Q: What does WC give for IrRhCo2 [Cm, No. 8] (+1% uniaxial strain along [010])?
A: The electronic density of states near the Fermi level (within about 0.2 eV) is 1.436 states/eV per atom, the average band velocity magnitude at E_F is 3.073 10⁵ m/s, the spin polarisation of the electronic states near the Fermi level is -6.17 % and the largest local spin magnetic moment μ_spin is 1.206 μ_B.

Task: estimate the MACE-MPA-0+D3(BJ) (machine-learned potential) result for BaZrAg2Pb2 [P-62m, No. 189] (at 2 GPa).
Answer: cell volume per atom 24.7 A^3/atom

Q: What does r2SCAN give for B2NP [P3m1, No. 156]?
A: The cell volume per atom is 8.8 A^3/atom.

Task: estimate the revPBE result for Zr2NbO6 [P-3m1].
Answer: electronic density of states near the Fermi level (within about 0.2 eV) 0.659 states/eV per atom

Q: What does HSE06@PBE give for Y3TaO7 [C2221, No. 20] (+2% uniaxial strain along [010])?
A: The calculated lowest direct bandgap is 5.662 eV.

Task: estimate the PBEsol result for Nb6BiSb [Pm-3].
Answer: B_0 182 GPa

Q: What does LDA give for BAlAsSb [P3m1, No. 156]?
A: The cell volume per atom is 20.4 A^3/atom.

Task: estimate the PBEsol result for Ga5AlP3As3 [Pmm2, No. 25].
Answer: lattice parameter a 3.928 Å, unit-cell edge length b 3.928 Å, unit cell dimension c 16.63 Å, density 4.486 g/cm³, mean nearest-neighbour (NN) spacing 2.398 Å and minimum distance from Ga to its nearest neighbors 2.372 Å

Q: What does PET-OMAD-S (machine-learned potential) give for Cd2AsCl [R3m, No. 160] (+2.4% biaxial strain in the (0001) plane)?
A: The wavenumber of the lowest-lying optical phonon at the Brillouin zone centre (negative if imaginary) is 29.31 1/cm.

Q: What does PBE give for NiSb3 [Im-3, No. 204]?
A: The ΔH_f is -0.05 eV per atom.

Q: What does revPBE+D3 give for a sheet of CaZnCl4 (+1.5% biaxial strain in its plane)?
A: The E_vac − E_VBM is 7.81 eV.

Task: estimate the PBEsol result for ordered PdGe0.5Si0.5 [P21, No. 4].
Answer: cell volume per atom 14.9 A^3/atom

Q: What does rVV10 give for GaBNP [Amm2]?
A: The cell volume per atom is 16.3 A^3/atom.

Task: estimate the PBE result for FeCo3S8 [R-3] (+2% biaxial strain in the (0001) plane).
Answer: net magnetization 0.25 μB/atom

Task: estimate the r2SCAN result for a 2D sheet of tin(II) selenide (+2.4% biaxial strain in its plane).
Answer: EA 3.26 eV

Q: What does TPSS give for Hf2Ti2C3N [R3m, No. 160]?
A: The electronic density of states near the Fermi level (within about 0.2 eV) is 0.182 states/eV per atom.